Simulation summary

With the learned potential PET-MAD, at its own relaxed structure and not DFT's, we obtain for Cd$_5$Cu$_4$Hg$_2$S$_9$ (C2, monoclinic) a MLIP-relaxed volume of 22.20 A^3/atom, a formation energy ΔE$_f$ with structures relaxed and evaluated by a machine-learned interatomic potential of -0.488 eV/atom and a formation energy with respect to competing phases, with relaxations and energies from the same ML interatomic potential of 32 meV atom⁻¹.